Calculated properties

When PtPdTe$_{2}$SeS (Pm, no. 6) (SL with (m, n) = (1, 1)) is calculated with DFT-PBEsol, the D(E) averaged from about 0.4 eV below to about 0.4 eV above E$_{F}$ is 0.370 states/eV per atom. When a two-dimensional (2D) nanosheet of ZrS$_{2}$ (bilayer, 180° twist, S above subsurface S) is calculated with DFT (LDA), the adhesion energy between the two layers is 0.257 J m-2. When Sc$_{2}$Ag$_{4}$MgAl (P4/mmm, no. 123) (SL with (m, n) = (1, 1)) is calculated with PET-OMAD-S (machine-learned potential), the bulk elastic modulus is 87 GPa. When MoVS$_{4}$ (P$\bar{6}$m2, no. 187) is calculated with LDA (VWN), the net magnetic moment μ is 0.00 μB per atom.